First-principles data

r²SCAN gives O-site H (H_O) in a low-density amorphous InGaZnO4 model (4.75 g/cm³) (total charge +1, r(H–Ga)₁ = 1.73 Å, r(H–Ga)₂ = 1.75 Å, r(H···O) = 2.62 Å to the nearest O) (remark: a learned potential made the glass; this method's wavenumbers just missed their lab check) a frequency of the highest harmonic H mode of 1448 cm⁻¹ and a net atomic charge of H from Bader analysis of -0.48 e.